We ran transition-state theory on PBEsol on a single Pt adatom on Al(111) under 1.5% of biaxial tension (remark: not checked against measurements; the adatom is metastable, as it's lower once it enters or rearranges the surface; the prefactor is assumed, and may be tenfold off; only a scale, as the barrier is under 3 kT) and found that its site-exchange rate per path with a top-layer atom, 25 °C is 7.9e+11 s⁻¹, its site-exchange rate per path with a top-layer atom, 100 °C is 1.5e+12 s⁻¹, its site-exchange rate per path with a top-layer atom, 250 °C is 3.4e+12 s⁻¹ and its site-exchange rate per path with a top-layer atom, 400 °C is 5.6e+12 s⁻¹.
When a single W adatom on Mo(110) with Pt in a quarter of its top layer is calculated with transition-state theory on PBEsol with r2SCAN+rVV10's prefactor (remark: not checked against measurements; the added element's arrangement is assumed; the prefactor is assumed, and may be tenfold off), the site-exchange rate per path with a top-layer atom, 25 °C is 2e-07 s⁻¹, the site-exchange rate per path with a top-layer atom, 100 °C is 0.0013 s⁻¹, the site-exchange rate per path with a top-layer atom, 250 °C is 30 s⁻¹ and the site-exchange rate per path with a top-layer atom, 400 °C is 7900 s⁻¹.
We ran transition-state theory on PBEsol with r2SCAN+rVV10's prefactor on an isolated Au adatom on Cu(100) under 1.5% biaxial compressive strain (remark: not checked against measurements; the prefactor is assumed, and may be tenfold off) and found that its site-exchange rate per path with a top-layer atom, 25 °C is 8e-07 s⁻¹, its site-exchange rate per path with a top-layer atom, 100 °C is 0.0040 s⁻¹, its site-exchange rate per path with a top-layer atom, 250 °C is 65 s⁻¹ and its site-exchange rate per path with a top-layer atom, 400 °C is 14000 s⁻¹.
We ran transition-state theory on r2SCAN+rVV10 on Si_1 on Au(111) (remark: this method missed its lab check on barriers; the prefactor is assumed, and may be tenfold off) and found that its site-exchange rate per path with a top-layer atom, 25 °C is 1.6e+06 s⁻¹, its site-exchange rate per path with a top-layer atom, 100 °C is 3.2e+07 s⁻¹, its site-exchange rate per path with a top-layer atom, 250 °C is 1e+09 s⁻¹ and its site-exchange rate per path with a top-layer atom, 400 °C is 6.8e+09 s⁻¹.
When Ti_1 on Ag(110) is calculated with transition-state theory on PBEsol with r2SCAN+rVV10's prefactor (remark: the same calculation in r2SCAN+rVV10 missed its lab check on barriers; the adatom is metastable, as it's lower once it enters or rearranges the surface; the prefactor is assumed, and may be tenfold off), the site-exchange rate per path with a top-layer atom, 25 °C is 1.1e+09 s⁻¹, the site-exchange rate per path with a top-layer atom, 100 °C is 5.7e+09 s⁻¹, the site-exchange rate per path with a top-layer atom, 250 °C is 3.9e+10 s⁻¹ and the site-exchange rate per path with a top-layer atom, 400 °C is 1.1e+11 s⁻¹.
We ran transition-state theory on r2SCAN+rVV10 on Ge_1 on Rh(100) (remark: this method missed its lab check on barriers; the program warned about an electronic state; the prefactor is assumed, and may be tenfold off) and found that its site-exchange rate per path with a top-layer atom, 25 °C is 2.3e-09 s⁻¹, its site-exchange rate per path with a top-layer atom, 100 °C is 4.5e-05 s⁻¹, its site-exchange rate per path with a top-layer atom, 250 °C is 3.4 s⁻¹ and its site-exchange rate per path with a top-layer atom, 400 °C is 1700 s⁻¹.